First-principles data

Ir(EtCp)(chd) adsorbed on Ir(100), chd: 1,3-cyclohexadiene / rev-vdW-DF2 (remark: an adsorbed state has a lower form, perhaps behind a barrier) / ΔZPE_ads: -0.04 eV / net Bader charge of the adsorbate: 0.27 e / ΔΦ (after minus before adsorption) at one adsorbate per 1.86 nm²: -1.39 eV / upper end of the adsorbate's harmonic vibrational spectrum: 3130 cm-1
AlH(CH3)2 adsorbed on Al/Cu-terminated θ-CuAl2(101) / rev-vdW-DF2 / ΔZPE_ads: 0.04 eV / net Bader charge of the adsorbate: -0.15 e / ΔΦ (after minus before adsorption) at one adsorbate per 1.41 nm²: 0.01 eV / upper end of the adsorbate's harmonic vibrational spectrum: 2996 cm-1
SiH2Br2(ads) on the mixed Sc–Si termination of ScSi(010) (unit cell edges c < a < b) / rev-vdW-DF2 (remark: an adsorbate has partly split; some starts fell apart, so it may be short-lived) / ΔZPE_ads: -0.05 eV / net Bader charge of the adsorbate: -1.50 e / ΔΦ (after minus before adsorption) at one adsorbate per 1.16 nm²: 0.97 eV / upper end of the adsorbate's harmonic vibrational spectrum: 2050 cm-1